First-principles data

Formula  System  Theory  Remark  Result
bare β-Si3N4(0001)  S atom (in SH; bonded to H, and to Si of the surface; donating an H bond to N) of reacted H2S (split into SH (on Si) and H (on N)), coverage 0.67 per nm²  r2SCAN+rVV10  the surface is metastable, as it has a lower form; other products may be lower  interatomic distance between bonded S and H atoms 1.38 angstrom; adsorbate–surface S–Si bond length 2.10 angstrom; donated H-bond length (H···N) 1.80 angstrom; height above the topmost non-hydrogen atom of the adsorbate-free surface 1.7 angstrom
(110) surface of molybdenum with a 2×1 superstructure of oxygen in threefold hollows at half-monolayer coverage  S atom (bonded to H and C, and to Mo of the surface) of intact adsorbed PhSH, areal coverage of 0.89 per square nanometer  r2SCAN+rVV10  -  interatomic distance between bonded S and H atoms 1.35 angstrom; interatomic distance between bonded S and C atoms 1.78 angstrom; adsorbate–surface S–Mo bond length 2.63 angstrom; height above the topmost non-hydrogen atom of the adsorbate-free surface 1.5 angstrom
clean m-HfO2(-111)  S atom (bonded to H and C, and to Hf of the surface; donating an H bond to O) of intact adsorbed EtSH, areal coverage of 0.76 per square nanometer  r2SCAN+rVV10  at best metastable, as a reacted form is lower  interatomic distance between bonded S and H atoms 1.38 angstrom; interatomic distance between bonded S and C atoms 1.83 angstrom; adsorbate–surface S–Hf bond length 2.78 angstrom; donated H-bond length (H···O) 1.84 angstrom; height above the topmost non-hydrogen atom of the adsorbate-free surface 1.6 angstrom
pristine TiN (100) facet  S atom (bonded to H and C, and to Ti of the surface) of intact adsorbed MeSH, areal coverage of 0.86 per square nanometer  r2SCAN+rVV10  -  interatomic distance between bonded S and H atoms 1.35 angstrom; interatomic distance between bonded S and C atoms 1.81 angstrom; adsorbate–surface S–Ti bond length 2.66 angstrom; height above the topmost non-hydrogen atom of the adsorbate-free surface 2.6 angstrom
clean (0001)-oriented α-Al2O3 surface  S atom (in SH; bonded to H, and to Al of the surface) of reacted H2S (split into SH (on Al) and H (on O)), areal coverage of 0.73 per square nanometer  r2SCAN+rVV10  other products may be lower  interatomic distance between bonded S and H atoms 1.34 angstrom; adsorbate–surface S–Al bond length 2.21 angstrom; height above the topmost non-hydrogen atom of the adsorbate-free surface 2.8 angstrom
bare, unpassivated NiSi(010) (space group No. 62, Pnma setting, b shortest)  S atom (in SH; bonded to H, and to Si of the surface) of reacted H2S (split into SH (on Si) and H (on Si)), areal coverage of 0.89 per square nanometer  r2SCAN+rVV10  the thin slab distorts; the surface is metastable, as it has a lower form; other products may be lower  interatomic distance between bonded S and H atoms 1.35 angstrom; adsorbate–surface S–Si bond length 2.16 angstrom; height above the topmost non-hydrogen atom of the adsorbate-free surface 2.1 angstrom
α-cristobalite SiO2(101) with 4.9 single silanols per nm²  S atom (in a molecule with no bond to the surface; bonded to H and C; accepting an H bond from O) of intact adsorbed BuSH, coverage 0.61 per nm²  r2SCAN+rVV10  -  interatomic distance between bonded S and H atoms 1.34 angstrom; interatomic distance between bonded S and C atoms 1.83 angstrom; d(H···A) of the H-bond accepted from O 2.47 angstrom; height above the topmost non-hydrogen atom of the adsorbate-free surface 1.2 angstrom
clean (001) face of TiSi2 in the C54 structure  S atom (bonded to H and C, and to Ti of the surface) of intact adsorbed MeSH, areal coverage of 0.64 per square nanometer  r2SCAN+rVV10  the thin slab distorts; the surface is metastable, as it has a lower form  interatomic distance between bonded S and H atoms 1.35 angstrom; interatomic distance between bonded S and C atoms 1.82 angstrom; adsorbate–surface S–Ti bond length 2.57 angstrom; height above the topmost non-hydrogen atom of the adsorbate-free surface 2.6 angstrom